zinc-blende SiGe (space group F-43m), vacancy of Ge next to interstitial F, an ordered alloy, net spin 0 μB at charge +1 and 1 μB at charge 0 by HSE06 (remark: the same atoms are lower as another defect; one charge is never the lowest (negative U)) => (+1/0) defect level above the top of the valence band 0.13 eV, donor ionization energy (+1/0) 0.96 eV
an adatom of Y on free-standing monolayer h-BN by r2SCAN+rVV10 (remark: such values missed their lab check) => (+2/+1) defect level above the top of the valence band -1.11 eV, CTL (+2/+1) w.r.t. vacuum -7.15 eV, (+1/0) defect level above the top of the valence band 2.11 eV, CTL (+1/0) w.r.t. vacuum -3.93 eV